First-principles data

DFT-r2SCAN gives orthorhombic Sc2ZrNiCu2In3 (Amm2) a Cu 3d electron count per atom (filled states) of 9.7, a mean energy of the filled copper 3d states measured from the Fermi level of -3.39 eV, an In 5s electron count per atom (filled states) of 1.2, a mean energy of the filled indium 5s states measured from the Fermi level of -6.10 eV, an In 5p electron count per atom (filled states) of 2.6 and a mean energy of the filled indium 5p states measured from the Fermi level of -2.72 eV. r2SCAN+U gives monoclinic Bi2MnScO6 (bismuth manganese scandium oxide) (C2/c) an electron effective mass mn* (density of states) of 9.3 m_e, an effective conduction band density of states (300 K) of 7.1e+20 cm⁻³, an energy separation to the next conduction band of the same spin of 0.02 eV, a mh of 7.8 m_e, a density of states effective mass of holes of 9.3 m_e and a Nv at 300 K of 7.1e+20 cm⁻³. r2SCAN+rVV10 gives KAgSbSe3 (P21/m) a lightness (L*) of 59, a CIELAB a* (+ red, − green) of -1, a b* (CIELAB color) of -10 and a chroma in the CIE L*a*b* colour space of 10. DFT-r2SCAN gives tetragonal RuCuSn4 intermetallic (I4/mcm) a ρλ product along the least favorable axis of 21.6 ×10⁻¹⁶ Ω m². DFT-r2SCAN predicts that tetragonal Ba2PdPt3Al4 intermetallic (P-4m2) has a density of states at the Fermi energy including spin-orbit interaction of 0.54 per eV per atom. DFT-r2SCAN gives monoclinic Sc4SnAsSe2 (P2/m) a density of states at the Fermi energy including spin-orbit interaction of 0.30 per eV per atom. DFT-r2SCAN predicts that orthorhombic La2Al3Ge (lanthanum aluminum germanide) (Pmm2) has an E_f of -0.67 eV/atom. DFT-r2SCAN gives orthorhombic LaNi4Pd intermetallic (Cmmm) a La 5d electron count per atom (filled states) of 2.4, a mean energy of the filled lanthanum 5d states measured from the Fermi level of -2.92 eV, a La 4f electron count per atom (filled states) of 0.2, a mean energy of the filled lanthanum 4f states measured from the Fermi level of -1.94 eV, a Ni 3d electron count per atom (filled states) of 8.8 and a mean energy of the filled nickel 3d states measured from the Fermi level of -1.86 eV.